At the PBEsol on r²SCAN geometries level, Cr migration by the interstitial mechanism in HfN (Fm-3m) (remark: not checked against measurements) shows a 3D migration barrier of 0.94 eV and a dissolution energy of Cr at the rate-limiting saddle point (reference: bulk chromium) of 9.12 eV.
According to HSE06-D3(BJ)//r²SCAN+rVV10 with a ωB97M-V cluster correction, the reaction Si-H* + ZrI4 → Si-ZrI3* + HI (ligand exchange on a hydrogen-ended surface) on hydrogen-passivated Si(100)-2×1 surface with one H bonded to each dimer Si atom (slab area 1.18 nm² per cell) (remark: not checked against measurements) has a pre-reaction adsorption energy (negative = energetically favorable) of -0.72 eV, an energy of reaction ΔEr (reactants and products both separated) of 1.01 eV, a reaction energy ΔEr before product desorption, referenced to the separated reactants of 0.89 eV and an energy required to desorb the gaseous product of 0.12 eV.
At the HSE06 on r²SCAN geometries level, an O atom (bonded to 3 In and 1 Zn; 3.52 Å from the defect) at an O vacancy (charge +2; the missing O was bonded to 4 Zn; nearest metals Zn at 2.0 Å, Zn at 2.1 Å, Zn at 2.3 Å, Zn at 2.5 Å and Zn at 3.5 Å) in In-Zn-O in the amorphous phase (In:Zn at. ratio 1:2) (remark: such values missed their lab check; a learned potential made the glass; includes a lasting rearrangement of the glass) shows a ¹⁷O QCC (C_Q) of -2.56 MHz.
At the transition-state theory on RPBE level, a lone Re ad-atom on Ni(111) (remark: the same calculation in r2SCAN+rVV10 missed its lab check on barriers; functionals disagree on its spin; only a scale, as the barrier is under 3 kT) shows a rate constant k_hop(100 °C) per path, easiest direction of 1.7e+11 s⁻¹, a rate constant k_hop(250 °C) per path, easiest direction of 3.3e+11 s⁻¹ and a rate constant k_hop(400 °C) per path, easiest direction of 4.9e+11 s⁻¹.
At the HSE06+D3(BJ)//r²SCAN+rVV10 level, a 6-atom In cluster on bare Ge(100), with buckled dimers (p(2×2)) (unreacted with the surface) (remark: the same calculation in r2SCAN+rVV10 missed its lab check; the flat form isn't level) shows an E_upright/heaped − E_flat of 0.74 eV.
At the HSE06 on r²SCAN geometries level, an O atom (bonded to 1 In, 2 Ga and 1 Zn; 3.92 Å from the defect) at interstitial H (charge +1; as a hydroxyl; nearest metals Zn at 2.5 Å, Zn at 2.6 Å, In at 2.8 Å, In at 2.8 Å and In at 3.2 Å) in amorphous In-Ga-Zn oxide (In:Ga:Zn = 2:1:2) (remark: such values missed their lab check; a learned potential made the glass; includes a lasting rearrangement of the glass) shows a ¹⁷O QCC (C_Q) of 2.23 MHz.
At the rev-vdW-DF2 level, TiI4 adsorbed on Al-terminated Al3Ti(110) precovered with 5.7 C2H5 per nm² (1.4 nm² cell) shows a Δφ on adsorption of 0.31 eV and a highest-frequency harmonic mode of the adsorbate of 316 cm-1.
At the RPBE//rev-vdW-DF2 level, the reaction H2O* → OH* + H* on Ru(10-15) precovered with 1.8 (EtCp) per nm² (1.69 nm² cell) shows an activation energy (Ea) relative to the adsorbed reactant state of 0.64 eV and a reverse activation barrier from the separately adsorbed products of 1.46 eV.
According to r²SCAN+rVV10, an unsupported (0001) nanosheet of 2 cation layers taken from the wurtzite polymorph of AlN (P6_3mc) ((2×2) surface cell, OH⁻ on the positive face and H⁺ on the negative face, 3 of each added per 33 Å²) (remark: not checked against measurements; it may have no barrier to the lower form; only metastable) has a mean cation–N bond length for 3-coordinate N on the negatively polarized surface of 1.81 angstrom, a Bader charge averaged over N atoms bound to 3 cations on the face with negative polarization charge of -2.36 e, an average cation–NH bond length for 3-fold coordinated NH on the negative polar surface of 1.91 angstrom and a ⟨q_Bader⟩ for NH coordinated by 3 cations on the negative polar face of -1.63 e.
According to r²SCAN on r²SCAN+rVV10 geometries, one H2O molecule in borosilicate glass (Si30B8O72 model, Si:B = 15:4) (at one cell's bottleneck, in a ring of 8 Si, 2 B and 10 O atoms, centred 2.21 Å from the nearest atom of the undisturbed glass, closest contact H to O 1.86 Å) (remark: not checked against measurements; the glass is a bond-switching model; a lower path may be missing) has an activation energy for permeation, from the gas phase to the top of the easiest path through the glass of 0.62 eV and a percolation barrier for diffusion through the glass, measured from the deepest site of 1.03 eV.
At the binary-encounter-Bethe (BEB) theory on G0W0 levels//ωB97X-D3(BJ) level, gaseous NbOCl (name: chlorooxoniobium) (remark: not checked against measurements) shows a peak electron-impact total ionization cross section (TICS) of 10.6 Å² and a position of the maximum in the electron ionisation cross-section of 72 eV.
At the DFT-r2SCAN level, an In atom (bonded to 6 O; 2.88 Å from the defect) at interstitial H (charge +1; as a hydroxyl; nearest metals In at 2.6 Å, In at 2.8 Å, In at 2.9 Å, In at 2.9 Å and In at 3.1 Å) in In-Zn-O in the amorphous phase (In:Zn at. ratio 5:1) (remark: not checked against measurements; a learned potential made the glass; without the cell's charged background, about 0.2 eV higher per unit of positive charge; with the core hole its sign may differ) shows an initial-state In 1s core-level binding energy shift relative to the In average in the defect-free film of 0.70 eV and an In 1s binding energy shift without final-state effects, relative to the same atom in the absence of the defect of 0.27 eV.
According to DFT (LDA), the tetragonal P42/nmc phase of ZrO2 with Mg on 3.12% of the cation sublattice, 1.56% of O sites vacant for charge compensation and a further 3.12% vacant without compensation (fully relaxed Zr31MgO61 supercell, one special quasi-random structure) (remark: not checked against measurements) has a tr(ε∞)/3 of 6.24.
At the transition-state theory on RPBE with PBEsol's prefactor level, a single Al adatom at an A step (with a square microfacet) of Rh(111) (remark: the same calculation in r2SCAN+rVV10 missed its lab check on barriers) shows a Γ_edge per path for hops along the step foot at 25 °C of 1300 s⁻¹, a Γ_edge per path for hops along the step foot at 100 °C of 120000 s⁻¹, a Γ_edge per path for hops along the step foot at 250 °C of 2e+07 s⁻¹ and a Γ_edge per path for hops along the step foot at 400 °C of 3.4e+08 s⁻¹.
According to DFT-r2SCAN, a pair made of F in an interstitial position and Cd replacing Ga in hexagonal gallium nitride (charge -1, C1 but nearly Cs symmetry, local vibrational mode: the 6th highest of 8, in a phonon gap) (remark: its lab check passed, but had no case like this) has a ν_harm(¹⁵N) − ν_harm(¹⁴N) for substitution of one N at a distance of 2.27 Å from the defect F of -3.2 cm-1.
At the PBE0-D3(BJ) on r²SCAN+rVV10 geometries level, the reaction W-O + HF → W-F + H-O of one molecule with one W-O bond in WO3 (amorphous) (one representative site, d(W–O) = 1.94 Å, ∠W–O–W = 121°, attacked W bound to 6 O, leaving O to 2 W) (remark: barely checked against measurements; a learned potential made the glass; its cells are open ones, with large voids; probably about 0.2 eV too low, to judge by coupled cluster on molecules; the search is unsure in glasses with a metal; the attacked bond doesn't fully break) shows a saddle-point energy (isolated molecule + pristine glass taken as zero) of 0.82 eV and a reaction barrier measured from the molecule's most stable state beside the bond of 1.11 eV.